DFT results

Task: estimate the DFT (PBEsol) result for a kink in the step along [1-11] on the (110) surface of Ta (space group Im-3m) (unreconstructed, from the vicinal (11 7 -2) surface with kinks 7.6 Å apart and terraces 9.0 Å wide).
Answer: reduction in kink energy due to relaxation 158 meV and broken-bond count per kink (kinked minus straight step, neighbour cut-off 3.41 Å) 0.67

Task: estimate the DFT (PBEsol) result for a kink in the [1-10]-oriented step on the (110) surface of Ir (space group Fm-3m) (calculated on vicinal (15 17 -3) with 10.2 Å wide terraces and a kink–kink distance of 8.1 Å, no reconstruction).
Answer: reduction in kink energy due to relaxation 83 meV and broken-bond count per kink (kinked minus straight step, neighbour cut-off 3.25 Å) 1